Simulation summary

a near-interface Ga dangling bond with three N back-bonds at SiO₂ on both polar faces of Al₀.₂₅Ga₀.₇₅N (0.6 Å into the Al0.25Ga0.75N from interface 1, the metal face, (0001), of Al0.25Ga0.75N against SiO2, total charge 0, reaction: among the atoms of Ga-H + NH3, a step that breaks Ga-H, Ga-O and N-H and forms Al-N, Al-H, Ga-O and H-H) was studied in RPBE (remark: one path at one site in one model; the H2 is bound to the site; not checked against measurements), where its relative energy of the initial configuration (zero: neutral passivated defect alone + gaseous NH₃) equals -0.63 eV and its energy of the final state with respect to the neutral passivated site alone and a free NH₃ molecule equals 0.27 eV.